B on Si's site next to a vacancy of C in 4H-SiC in P63mc (on the hexagonal site of C and the quasi-cubic site of Si, net spin 1 μB at charge 0 and 0 μB at charge -1) was studied in DD-r²SCAN, where its ΔQ in the one-dimensional configuration coordinate diagram (0/-1) equals 1.78 amu^½ Å and its maximum atomic displacement between charge states 0 and -1 equals 0.24 Å.

Within HISS, a pair made of an O vacancy defect and substitutional B on the Si site in quartz (SiO2) in P3_221, #154 (net spin 0 μB at charge +1 and 1 μB at charge 0, in a metastable form at charge +1) is found to have a ΔQ in the one-dimensional configuration coordinate diagram (+1/0) of 3.53 amu^½ Å and a maximum atomic displacement between charge states +1 and 0 of 0.58 Å.

Substitutional P on the N site in beta-Si3N4 in P6_3/m, #176 (on the N site with 3 Si neighbours at a mean 1.74 Å, net spin 0 μB at charge 0 and 1 μB at charge -1) was studied in HSE06 hybrid DFT (remark: one charge is never the lowest (negative U)), where its ΔQ in the one-dimensional configuration coordinate diagram (0/-1) equals 2.34 amu^½ Å and its maximum atomic displacement between charge states 0 and -1 equals 0.26 Å.

Within DD-r²SCAN, substitutional Tc on the Hf site in monoclinic HfO2 (net spin 2 μB at charge -1 and 1 μB at charge -2) is found to have a ΔQ in the one-dimensional configuration coordinate diagram (-1/-2) of 1.65 amu^½ Å and a maximum atomic displacement between charge states -1 and -2 of 0.12 Å.